Crystal	Symmetry	System	Functional	Remark	Isotropic ¹⁷O hyperfine coupling a [MHz]	Axial ¹⁷O hyperfine coupling b (A∥ = a + 2b) [MHz]	Quadrupole coupling eQVzz/h of ¹⁷O [MHz]	Net spin on the atom (in its Voronoi cell) [electrons]
α-quartz SiO₂	P3₂21	magnesium–nitrogen defect pair (Mg_Si–N_O), charge -1, spin 1, about C1 symmetry, nucleus: O with 1 Si at 1.56 Å and 1 Mg at 1.86 Å, 2.85 Å from the atom with the most spin	PBEsol on HSE06 geometries	-	-8.01	-6.05	-2.12	0.079
α-Al2O3	R-3c	interstitial O next to interstitial O, charge -1, spin 1/2, about C1 symmetry, nucleus: O with 3 Al at 1.82 to 1.92 Å and 1 O at 1.90 Å, part of the defect, 1.9 Å from the atom with the most spin	DD-PBE0 on HSE06 geometries	this charge is never the stable one	-61.6	-79.7	-5.78	0.447